Calculated properties

Within MACE-MPA-0+D3(BJ) (machine-learned potential), orthorhombic NbCu3Te2S2 (space group Cmm2) is found to have an isotropic shear modulus μ (Hill approximation) of 26.37 GPa, a Young's modulus (Voigt–Reuss–Hill average) of 65.54 GPa, a Voigt-Reuss-Hill Poisson ratio ν_VRH of 0.243, a longitudinal acoustic velocity (polycrystalline average) of 3.735 km s⁻¹, a transverse sound velocity vt of the polycrystalline aggregate of 2.177 km s⁻¹ and a Debye temperature from elastic constants of 254.7 K. trigonal Al2GaInS6 (space group P-3m1) was studied in MACE-MPA-0 (machine-learned potential), where its isotropic shear modulus μ (Hill approximation) equals 31.86 GPa, its Young's modulus (Voigt–Reuss–Hill average) equals 85.21 GPa, its elastic stiffness constant C11 equals 126.4 GPa, its elastic stiffness constant C12 equals 85.79 GPa, its elastic stiffness constant C13 equals 50.30 GPa and its elastic stiffness constant C33 equals 160.8 GPa. tetragonal AlInSb2 (space group P-4m2) was studied in DFT-LDA, where its isotropic shear modulus μ (Hill approximation) equals 25.59 GPa, its Young's modulus (Voigt–Reuss–Hill average) equals 65.81 GPa, its elastic stiffness constant C11 equals 90.98 GPa, its elastic stiffness constant C12 equals 24.11 GPa and its elastic stiffness constant C13 equals 39.63 GPa. trigonal VWHfC3 (space group P3m1) was studied in PET-OMat-S (machine-learned potential), where its isotropic shear modulus μ (Hill approximation) equals 180.6 GPa, its Young's modulus (Voigt–Reuss–Hill average) equals 447.6 GPa, its elastic stiffness constant C11 equals 508.6 GPa, its elastic stiffness constant C12 equals 169.6 GPa, its elastic stiffness constant C13 equals 179.3 GPa and its elastic stiffness constant C33 equals 500.1 GPa. Within MACE-MPA-0+D3(BJ) (machine-learned potential), orthorhombic TiHfAl4O10 (space group Amm2) is found to have an isotropic shear modulus μ (Hill approximation) of 91.11 GPa, a Young's modulus (Voigt–Reuss–Hill average) of 234.1 GPa, a Voigt-Reuss-Hill Poisson ratio ν_VRH of 0.284, a longitudinal acoustic velocity (polycrystalline average) of 7.933 km s⁻¹, a transverse sound velocity vt of the polycrystalline aggregate of 4.354 km s⁻¹ and a Debye temperature from elastic constants of 656.3 K. Within r2SCAN meta-GGA, SrH2 (space group Pnma) (on the lattice of BaH2) is found to have an isotropic shear modulus μ (Hill approximation) of 13.14 GPa, a Young's modulus (Voigt–Reuss–Hill average) of 29.15 GPa, a Voigt-Reuss-Hill Poisson ratio ν_VRH of 0.110, a longitudinal acoustic velocity (polycrystalline average) of 3.336 km s⁻¹ and a transverse sound velocity vt of the polycrystalline aggregate of 2.209 km s⁻¹. trigonal Mo2WTa2C5 (space group P3m1) was studied in PET-OMAD-S (machine-learned potential), where its isotropic shear modulus μ (Hill approximation) equals 186.0 GPa, its Young's modulus (Voigt–Reuss–Hill average) equals 465.2 GPa, its elastic stiffness constant C11 equals 529.0 GPa, its elastic stiffness constant C12 equals 171.3 GPa, its elastic stiffness constant C13 equals 178.8 GPa and its elastic stiffness constant C33 equals 702.4 GPa. Within PET-OMAD-S (machine-learned potential), LaHg3 (space group Pm-3m) is found to have an isotropic shear modulus μ (Hill approximation) of 14.36 GPa, a Young's modulus (Voigt–Reuss–Hill average) of 39.18 GPa, an elastic stiffness constant C11 of 57.35 GPa, an elastic stiffness constant C12 of 43.34 GPa, an elastic stiffness constant C44 of 23.14 GPa and a Voigt-Reuss-Hill Poisson ratio ν_VRH of 0.364. KMgBO3 (space group P63/mmc) was studied in MACE-MPA-0 (machine-learned potential), where its isotropic shear modulus μ (Hill approximation) equals 38.76 GPa, its Young's modulus (Voigt–Reuss–Hill average) equals 102.1 GPa and its Voigt-Reuss-Hill Poisson ratio ν_VRH equals 0.318. Within SevenNet-l3i5+D3(BJ) (machine-learned potential), rhombohedral TiSi4C5 (space group R3m) is found to have an isotropic shear modulus μ (Hill approximation) of 55.80 GPa, a Young's modulus (Voigt–Reuss–Hill average) of 151.4 GPa, an elastic stiffness constant C11 of 338.9 GPa, an elastic stiffness constant C12 of 115.1 GPa, an elastic stiffness constant C13 of 77.92 GPa and an elastic stiffness constant C33 of 369.0 GPa. Within SevenNet-l3i5 (machine-learned potential), hexagonal AlInS3 (space group P63/mmc) is found to have an isotropic shear modulus μ (Hill approximation) of 27.89 GPa, a Young's modulus (Voigt–Reuss–Hill average) of 74.93 GPa, an elastic stiffness constant C11 of 112.7 GPa, an elastic stiffness constant C12 of 80.25 GPa, an elastic stiffness constant C13 of 50.47 GPa and an elastic stiffness constant C33 of 129.1 GPa. hexagonal-diamond Ge (space group P63/mmc) was studied in GFN1-xTB (tight binding), where its isotropic shear modulus μ (Hill approximation) equals 30.98 GPa, its Young's modulus (Voigt–Reuss–Hill average) equals 80.98 GPa, its elastic stiffness constant C11 equals 114.8 GPa, its elastic stiffness constant C12 equals 54.91 GPa, its elastic stiffness constant C13 equals 40.32 GPa and its elastic stiffness constant C33 equals 128.2 GPa. Experimentally, Ge (Fd-3m) has a Young's modulus of 130 GPa. Experimentally, Ge (diamond cubic, Fd-3m) has a shear modulus of 52 GPa (300 K, square root of c44(c11-c12)/2 from single-crystal constants). orthorhombic AlGa2In3P6 (space group C222) (in the unit cell of In3Ga2AlAs6) was studied in GGA-PBEsol, where its isotropic shear modulus μ (Hill approximation) equals 36.46 GPa, its Young's modulus (Voigt–Reuss–Hill average) equals 85.56 GPa, its Voigt-Reuss-Hill Poisson ratio ν_VRH equals 0.173, its longitudinal acoustic velocity (polycrystalline average) equals 4.923 km s⁻¹ and its transverse sound velocity vt of the polycrystalline aggregate equals 3.094 km s⁻¹. rhombohedral CrLu2CaO6 (space group R-3) was studied in MACE-MPA-0 (machine-learned potential), where its isotropic shear modulus μ (Hill approximation) equals 53.37 GPa, its Young's modulus (Voigt–Reuss–Hill average) equals 138.7 GPa, its elastic stiffness constant C11 equals 249.0 GPa, its elastic stiffness constant C12 equals 105.7 GPa, its elastic stiffness constant C13 equals 48.78 GPa and its elastic stiffness constant C33 equals 167.8 GPa. Within PET-MAD-S 1.6 (machine-learned potential), monoclinic AlGaTe3 (space group C2/m) is found to have an isotropic shear modulus μ (Hill approximation) of 21.59 GPa, a Young's modulus (Voigt–Reuss–Hill average) of 56.26 GPa, a Voigt-Reuss-Hill Poisson ratio ν_VRH of 0.303, a longitudinal acoustic velocity (polycrystalline average) of 3.736 km s⁻¹, a transverse sound velocity vt of the polycrystalline aggregate of 1.986 km s⁻¹ and a Debye temperature from elastic constants of 214.8 K. Within PET-OMAD-S (machine-learned potential), trigonal GaBAs2 (space group P3m1) is found to have an isotropic shear modulus μ (Hill approximation) of 53.27 GPa, a Young's modulus (Voigt–Reuss–Hill average) of 133.2 GPa, an elastic stiffness constant C11 of 156.2 GPa, an elastic stiffness constant C12 of 53.05 GPa, an elastic stiffness constant C13 of 40.73 GPa and an elastic stiffness constant C33 of 225.9 GPa. Within PET-OMAD-S (machine-learned potential), monoclinic Al8YRb (space group C2/m) is found to have an isotropic shear modulus μ (Hill approximation) of 22.71 GPa and a Young's modulus (Voigt–Reuss–Hill average) of 60.04 GPa. monoclinic Ga2AlInO6 (space group Cm) was studied in SevenNet-l3i5 (machine-learned potential) (remark: doubtful: the cell is unstable against strain in DFT), where its isotropic shear modulus μ (Hill approximation) equals 47.65 GPa, its Young's modulus (Voigt–Reuss–Hill average) equals 123.0 GPa, its Voigt-Reuss-Hill Poisson ratio ν_VRH equals 0.290, its longitudinal acoustic velocity (polycrystalline average) equals 5.501 km s⁻¹, its transverse sound velocity vt of the polycrystalline aggregate equals 2.991 km s⁻¹ and its Debye temperature from elastic constants equals 436.9 K. Within Stillinger-Weber (force field), trigonal Hg2Cd2S3Te (space group P3m1) is found to have an isotropic shear modulus μ (Hill approximation) of 25.38 GPa, a Young's modulus (Voigt–Reuss–Hill average) of 66.48 GPa, an elastic stiffness constant C11 of 93.06 GPa, an elastic stiffness constant C12 of 42.92 GPa, an elastic stiffness constant C13 of 38.32 GPa and an elastic stiffness constant C33 of 99.17 GPa. spinel Ga2CdO4 (space group Fd-3m) was studied in SevenNet-0+D3(BJ) (machine-learned potential), where its isotropic shear modulus μ (Hill approximation) equals 48.04 GPa, its Young's modulus (Voigt–Reuss–Hill average) equals 131.7 GPa, its elastic stiffness constant C11 equals 199.8 GPa, its elastic stiffness constant C12 equals 153.7 GPa, its elastic stiffness constant C44 equals 78.16 GPa and its Voigt-Reuss-Hill Poisson ratio ν_VRH equals 0.370. Within GFN1-xTB (tight binding), trigonal Ga3P2As (space group P3m1) (in the unit cell of In3P2As) is found to have an isotropic shear modulus μ (Hill approximation) of 25.70 GPa, a Young's modulus (Voigt–Reuss–Hill average) of 59.06 GPa, an elastic stiffness constant C11 of 63.53 GPa, an elastic stiffness constant C12 of 12.32 GPa, an elastic stiffness constant C13 of 8.37 GPa and an elastic stiffness constant C33 of 67.19 GPa. monoclinic HfCd2SiN4 (space group Pc) was studied in SevenNet-0 (machine-learned potential), where its isotropic shear modulus μ (Hill approximation) equals 49.08 GPa, its Young's modulus (Voigt–Reuss–Hill average) equals 130.9 GPa, its Voigt-Reuss-Hill Poisson ratio ν_VRH equals 0.333, its longitudinal acoustic velocity (polycrystalline average) equals 5.227 km s⁻¹, its transverse sound velocity vt of the polycrystalline aggregate equals 2.613 km s⁻¹ and its Debye temperature from elastic constants equals 361.5 K. Within MACE-MPA-0 (machine-learned potential), rhombohedral Zn5STe4 (space group R3m) is found to have an isotropic shear modulus μ (Hill approximation) of 20.54 GPa, a Young's modulus (Voigt–Reuss–Hill average) of 53.69 GPa, an elastic stiffness constant C11 of 77.47 GPa, an elastic stiffness constant C12 of 33.68 GPa, an elastic stiffness constant C13 of 25.96 GPa and an elastic stiffness constant C33 of 91.66 GPa. Within DFT-LDA, cubic PbTe (space group Fm-3m) is found to have an isotropic shear modulus μ (Hill approximation) of 29.46 GPa, a Young's modulus (Voigt–Reuss–Hill average) of 73.57 GPa, a Voigt-Reuss-Hill Poisson ratio ν_VRH of 0.249, a longitudinal acoustic velocity (polycrystalline average) of 3.207 km s⁻¹ and a transverse sound velocity vt of the polycrystalline aggregate of 1.854 km s⁻¹. In experiments on PbTe (Fm-3m), the shear modulus is 22 GPa (cubic, polycrystal, 293 K), the Young's modulus is 58 GPa, the Poisson's ratio is 0.26, the longitudinal speed of sound is 2910 m/s (300 K, ultrasonic pulse-echo) and the transverse speed of sound is 1610 m/s, or 1.61 km/s (rock-salt, ultrasonic).